formula & symmetry & method & theoretical widest DOS gap near the Fermi level E$_F$ [eV] & theoretical occupied-unoccupied gap [eV] \\
\hline
Cd$_6$S$_5$Se & C2, #5 & DFT-HSE06 & 1.973 & 1.973 \\